DFT results

monoclinic HgIn2PbICl3 in Cm, #8 | optPBE-vdW (remark: doubtful: it includes the strain energy of another functional's geometry) | energy of mixing ΔE_mix (reference states: HgIn2PbCl4 and HgIn2PbI4, both in space group C2/m) 4.649 meV per atom